DFT results

reaction Pt(CH3)2(CO)2(g) + SiH3CH3(g) → PtSi(s) + 2 CO(g) + 3/2 H2(g) + 3 CH3(g)
functional: ωB97M-V with measured sublimation enthalpies and rev-vdW-DF2's formation energy of the solid
remark: this method missed its lab check
enthalpy change of the reaction at 298 K: 3.50 eV

rock-salt phase of Al0.67Sc0.33N containing 2.08 at.% Be (cation basis) and 2.08 at.% O (anion basis), zero pressure, one Al31Sc16BeN47O SQS
functional: DFT (r2SCAN)
remark: the same calculation in r2SCAN+rVV10 missed its lab check
E − E_wz: 152.8 meV per formula unit

Si-terminated IrSi(101) surface, MnP structure type, atomically flat and clean, cut with its top layer 0.52 Å above the next (Si) layer, termination variant 1, primitive surface cell
functional: PBEsol + Boltzmann transport
remark: the same calculation in r2SCAN missed its lab check on pure metals
diffuse scattering fraction 1 - p (0 for specular scattering): 0.741
(ρ_film − ρ_0)·t/2 for a thick film with two identical surfaces, averaged over current directions: 23.62 μΩ cm nm
surface-scattering contribution to the resistivity–thickness product per surface, thick-film limit, current along [010]: 0.39 μΩ cm nm
surface-scattering contribution to the resistivity–thickness product per surface, thick-film limit, current along [10-1]: 47.16 μΩ cm nm
diffuse scattering fraction 1 - p before relaxation (0 for specular scattering): 0.687
fully diffuse value of one surface's contribution to (ρ − ρ_0)d in a thick film: 31.89 μΩ cm nm

an isolated pair of neutral Ar and Pd atoms, lowest electronic state found, relative to the separate atoms
functional: scalar-relativistic LDA
remark: not checked against measurements
interaction energy at a separation of 1.2 Å: 44.72 eV
interaction energy at a separation of 1.3 Å: 28.52 eV
interaction energy at a separation of 1.4 Å: 17.90 eV
interaction energy at a separation of 1.5 Å: 10.92 eV
interaction energy at a separation of 1.6 Å: 6.377 eV
interaction energy at a separation of 1.8 Å: 1.686 eV

clean GaN (10-10), reaction GeH4(g) → GeH3* + H* (dissociative adsorption; GeH3 goes to the N atom and H to the Ga atom) at two bonded surface atoms (bare Ga and bare N), surface supercell of 1.32 nm²
functional: RPBE//r²SCAN+rVV10
remark: r2SCAN+rVV10 missed its lab check on barriers
activation barrier relative to the adsorbed state: 0.49 eV
transition state energy with respect to the isolated reactants: 0.57 eV
backward reaction barrier: 1.72 eV
maximum uphill energy along the reaction pathway, from any state to any later one: 0.57 eV

interstitial H in amorphous In-Ga-Zn oxide (In:Ga:Zn = 2:1:2), 161-atom sample no. 3, Fermi level at the conduction band minimum, against ½H2
functional: DFT (r2SCAN)
remark: a learned potential made the glass; the activation energy is too high, to judge by measurements
formation plus migration energy for long-range diffusion, from the lowest-energy site, charge state +1: -0.27 eV

CHCHCHCHCHCHCHCH on the (111) surface of copper
functional: optB88-vdW//rev-vdW-DF2
remark: the same calculation in rev-vdW-DF2 missed its lab check
formation energy referenced to gas-phase CH4 and H2: 9.95 eV

GaN with 33.3% cation-site Y doping in the layered-hexagonal (h-BN-type) phase, layers held planar, zero pressure, one Ga32Y16N48 SQS
functional: HSE06 on r²SCAN+rVV10 geometries
remark: this method missed its lab check
calculated energy gap (counting any defect levels): 2.25 eV

water attack on the SiN_x model cluster Si(OH)3-NH2 in the aqueous phase with rupture of the Si–N bond, +4 explicit H2O, pure H2O, associative
functional: r²SCAN-D4/SMD//B3LYP-D4
remark: this method missed its lab check; in ωB97M-V/SMD it lies below a neighboring minimum, so is no barrier from that side
free energy of the second transition state (2 hydrogen transfers) with respect to the isolated reactants at 25 °C: 20.4 kJ/mol

4H-SiC in P63mc, B on Si's site next to interstitial O, 4H polytype, charge 0, spin 1/2, on the hexagonal site of Si, about C1 symmetry, nucleus: Si with 4 C at 1.87 to 1.89 Å, 4.52 Å from the atom with the most spin
functional: DD-PBE0 on HSE06 geometries
spin density integrated over the atom's Voronoi cell: 0.009 electrons

cubic Laves phase Al2La in Fd-3m
functional: RPBE
remark: not checked against measurements
A_FS (sum of spin-up and spin-down): 18.8 Å⁻²
v_F (Fermi-surface average): 4.23 ×10⁵ m/s
N(E_F): 0.724 states/(eV atom)

h-boron nitride, nearest-neighbor H_i–H_i pair, at the measured lattice, charge +1, spin 1/2, about Cs symmetry, nucleus: H with 1 N at 1.03 Å, part of the defect, 3.1 Å from the atom with the most spin
functional: hybrid DFT (HSE06)
remark: this charge is never the stable one
isotropic ¹H HFCC a_iso: 21.8 MHz
axial component b of the ¹H hyperfine tensor (with A∥ = a + 2b): 1.89 MHz
spin density integrated over the atom's Voronoi cell: 0.012 electrons
s-projected spin magnetization within the atom's PAW sphere: 0.005 electrons

Cl-adsorbed cubic TaN(100) (θ = 15.6 Cl/nm², initially adsorbate-free surface), reaction Cl(g) → Cl(surface), cell area 0.77 nm²
functional: r²SCAN+rVV10
remark: not checked against measurements; a rebuilt layer, which a real surface needn't reach; r2SCAN+rVV10's magnetism here may be an artefact; the slab may be too thin; the starting surface has a lower form
integral reaction energy at this coverage, averaged from zero coverage: -3.72 eV

tetragonal P42/nmc phase of ZrO2 with La (6.25% of cation sites) and Ce (3.12% of cation sites), charge-balanced by vacancies on 1.56% of the O sublattice, zero pressure, one Zr29La2CeO63 SQS
functional: r²SCAN+rVV10
remark: this method missed its lab check
one third of the trace of the static dielectric tensor at fixed strain: 42.7
lowest principal static dielectric constant at constant strain: 23.7
intermediate principal static κ at fixed strain: 49.4
highest principal static relative permittivity at constant strain: 55.0

clean ruthenium (0001) surface, full inhibitor layer of aniline (bound by aniline → C6H6N* + ½ H2), surface cell area 1.57 nm², 1.9 molecules nm⁻²
functional: RPBE//r²SCAN+rVV10
remark: r2SCAN+rVV10 missed its lab check on layers' densities and losses
reaction energy per molecule, averaged over the layer: -0.24 eV
reaction energy of re-inserting the least stable molecule into the layer: 0.10 eV

near-interface O dangling bond bonded to three Hf for a-HfO2 on 1L-MoS2, 1.8 Å into the amorphous HfO2 from interface 1, total charge 0, reaction: O-H + H′2 → O-H′ + HH′
functional: HISS + transition-state theory with a kT/h prefactor
remark: one path at one site in one model; not checked against measurements
log10 of the forward rate constant (s⁻¹) from the ZPE-corrected barrier at 125 °C: 0.5
log10 of the forward rate constant (s⁻¹) from the ZPE-corrected barrier at 400 °C: 5.8
base-10 logarithm of the reverse rate constant (s⁻¹) including zero-point energy at 125 °C: 2.1
base-10 logarithm of the reverse rate constant (s⁻¹) including zero-point energy at 400 °C: 6.7

SiO2(101) (α-cristobalite, 4.9 single silanols/nm²), band of the O-H stretch of hydrogen-bonded OH bonded to Si (the higher in wavenumber of 2 such; one mode per cell) at the reacting site after the step O-H* + Mo(NtBu)2(NMe2)2 → O-Mo(NtBu)2(NMe2)* + HNMe2, simulation cell of 1.6 nm²
functional: r²SCAN+rVV10
remark: such values missed their lab check in r2SCAN+rVV10; the product may have lower forms; rough for a hydrogen-bonded group
band position with Morse anharmonic correction: 3399 1/cm

In-Zn-O in the amorphous phase (In:Zn at. ratio 1:2), In atom (neighbours O at 2.00, 2.03, 2.08 and 2.19 Å; nearest metal Zn at 2.82 Å; 2.39 Å from the defect) at an O vacancy (charge +2; the missing O was bonded to 4 In; nearest metals In at 2.4 Å, In at 2.4 Å, In at 2.5 Å, In at 2.7 Å and Zn at 3.0 Å)
functional: HSE06 on r²SCAN geometries
remark: such values missed their lab check, which had only other elements; a learned potential made the glass; the structure isn't a minimum in HSE06
quadrupole coupling constant C_Q of ¹¹⁵In: 372 MHz
EFG asymmetry parameter η: 0.46

gas-phase dissociative ionization e⁻ + PtMe → Pt⁺ + CH3 + 2 e⁻
functional: CCSD(T)//ωB97X-D3(BJ)
remark: not checked against measurements
E_th (thermochemical, 0 K): 11.83 eV

D022 NbPd3 in I4/mmm
functional: RPBE + Boltzmann transport with electron-phonon scattering
remark: the same calculation in r2SCAN missed its lab check
ρ_a(295 K), phonon-limited: 12.3 μΩ·cm
phonon-limited electrical resistivity along c at 295 K: 22.7 μΩ·cm
resistivity due to phonon scattering at T = 295 K (1/σ_avg, with σ averaged over directions): 14.6 μΩ·cm
carrier mean free path of the electrons at 295 K, as the ρλ product over the electron-phonon resistivity: 9.25 nm

gaseous As(OMe)3, name: trimethoxyarsine
functional: ωB97X-D3(BJ)
vibrational zero-point energy: 3.467 eV

aqueous conversion of [In(C4H13N3)(H2O)3]³⁺ (distorted octahedral, singlet, ligand bound by 3 amine N) to [In(C4H14N3)(OH)(H2O)3]³⁺ (octahedral, singlet, ligand bound by 2 amine N, protonated at amine N), balanced by liquid water; ligand, in any protonation state: diethylenetriamine
functional: PBE0-D3(BJ)/SMD//B3LYP-D4 with no outer waters
remark: not checked against measurements
ΔG°(25 °C): 3.3 kJ/mol

bare β-Si3N4(10-10), C atom (in CH3Al; bonded to 3 H and Al) of reacted AlMe2Cl (split into CH3Al (on N), CH3 (on Si) and Cl (on Si)), coverage 0.76 per nm²
functional: r²SCAN+rVV10
remark: other products may be lower
C–H bond length: 1.09 Å
C–Al bond length: 1.92 Å
height h above the top non-H atom of the adsorbate-free slab: 3.0 Å

orthorhombic titanium monosilicide in Pnma, no. 62, F_i, p(HF) = p(H2) = 1 bar, assuming no compound formation
functional: r²SCAN+rVV10 on rescaled r²SCAN geometries
remark: not checked against measurements
log₁₀ solubility of F (F/host atomic ratio) at 100 °C: -33.7
log₁₀ solubility of F (F/host atomic ratio) at 400 °C: -20.9
log₁₀ solubility of F (F/host atomic ratio) at 800 °C: -14.9